Calculated properties

F-43m CuI(110)/P63/m Ba4Ta2O9(10-10) was studied in r2SCAN+rVV10 with HSE06 band edges, where its valence-band offset (CuI minus Ba4Ta2O9) equals 0.953 eV and its conduction-band offset (CuI minus Ba4Ta2O9) equals -2.09 eV.
monoclinic B4C (Cm) was studied in r2SCAN+rVV10, where its volume per atom equals 7.2 Å³ per atom.
Pm-3m FeCo(110) on top of Pnma CaZrO3(100), fit 2 was studied in r2SCAN+rVV10, where its d_min (film–substrate) equals 2.06 Å and its interface dipole (ID) equals 1.89 eV.
Within r2SCAN+rVV10 with HSE06 band edges, a P4/mmm MnAl(001) contact on Fm-3m NaCl(100) (remark: this method failed a lab check: a barrier's change between two metals on one substrate) is found to have an n-type SBH of 2.09 eV and a p-type SBH of 4.60 eV.
Within r2SCAN+rVV10, Pm-3m ScPd3(100) on top of P-3m1 SrZn2P2(10-11) is found to have a d_min (film–substrate) of 2.45 Å and an interface dipole (ID) of 1.17 eV.
Within r2SCAN+rVV10, Pnma LaGaO3(100) on top of Pnma LaCrO3(100) is found to have a W_sep of 3.42 J/m2, a d_min (film–substrate) of 1.97 Å and an interface dipole (ID) of 0.272 eV.
Within r2SCAN+rVV10, Cmce LaOS(201) on top of I4/m Ba2CaWO6(001) is found to have a W_sep of 1.15 J/m2, a d_min (film–substrate) of 1.87 Å and an interface dipole (ID) of 0.819 eV.
Within r2SCAN+rVV10 with HSE06 band edges, Mo(110) on top of LiTaO3(10−10) is found to have an n-type SBH of 0.931 eV.
P63mc AlN(11-20) on top of Pna21 ZnGeN2(010) was studied in r2SCAN+rVV10, where its W_sep equals 4.50 J/m2, its d_min (film–substrate) equals 1.86 Å and its interface dipole (ID) equals -0.793 eV.
Within r2SCAN+rVV10 with HSE06 band edges, a TaS2 contact to single-layer TiS3 (remark: this method failed a lab check: a barrier's change between two contacts, against spectra) is found to have an n-type SBH of 0.927 eV and a p-type SBH of 0.189 eV.
Within r2SCAN, Hf2Ti3ZnB8 (R-3m) is found to have a volume per atom of 10.2 Å³ per atom.
Within r2SCAN+rVV10 with HSE06 band edges, Fm-3m MgO(100)/Pnma GeSe(100) is found to have a valence-band offset (MgO minus GeSe) of -1.65 eV and a conduction-band offset (MgO minus GeSe) of 3.71 eV.